## single Cd atom on freestanding 1T-TiS2 monolayer with one S vacancy in the top S layer, landing site when arriving from above
r²SCAN+rVV10 results
remark: this method missed its lab check
z (mid-plane of the sheet = 0): 1.91 Å

## one Sr atom on free-standing monolayer 1T-HfSe2 with one Se vacancy in the upper face, where it lands from below
r²SCAN+rVV10 results
remark: this method missed its lab check
z (mid-plane of the sheet = 0): -3.30 Å

## one Y atom on free-standing monolayer 1H-MoTe2 with one Te vacancy in the upper face, where it lands from above
r²SCAN+rVV10 results
remark: this method missed its lab check
z (mid-plane of the sheet = 0): 2.19 Å

## one Ar atom on free-standing 1H-MoSe2 monolayer doped with one O on an upper-face Se site, physisorbed above the sheet, at its energy minimum
r²SCAN+rVV10 results
perpendicular height above the median plane of the sheet: 4.25 Å
lateral offset from the center of the defect: 0.02 Å
net Bader charge of argon: -0.01 e
shortest distance between the guest Ar and the O atoms of the sheet: 3.16 Å
shortest distance between the guest Ar and the Se atoms of the sheet: 4.03 Å
largest atomic shift in the 2D host lattice: 0.01 Å

## single In adatom on suspended single-layer 1H-MoS2 containing one S vacancy in its upper face, at 6% biaxial tension, landing site when arriving from above
r²SCAN+rVV10 results
remark: this method missed its lab check
z (mid-plane of the sheet = 0): 2.13 Å

## lone Pb adatom on a suspended 1T-PtSe2 sheet, one layer thick, with a single Pt vacancy, landing site when arriving from above
r²SCAN+rVV10 results
remark: this method missed its lab check; the atom pulls one of the sheet's from its place
z (mid-plane of the sheet = 0): 3.12 Å

## one Hf atom on free-standing monolayer 1H-WSe2 with two neighbouring Se vacancies in the upper face, at the transition state for passing through
r²SCAN+rVV10 results
z (mid-plane of the sheet = 0): -2.48 Å
net Bader charge of Hf: 1.41 e
Hf magnetic moment (Hirshfeld): 0.00 μ_B
total magnetic moment: 0.0 μ_B
shortest Hf–Se distance d_min: 2.40 Å
shortest Hf–W distance d_min: 2.69 Å

## single Ti adatom on suspended single-layer 1H-MoS2 containing one S vacancy in its upper face, at 2% biaxial tension, at the saddle point for penetration through the sheet
r²SCAN+rVV10 results
z (mid-plane of the sheet = 0): 0.55 Å
net Bader charge of Ti: 1.33 e
Ti magnetic moment (Hirshfeld): 0.52 μ_B
total magnetic moment: 2 μ_B
shortest Ti–S distance d_min: 2.37 Å
shortest Ti–Mo distance d_min: 2.43 Å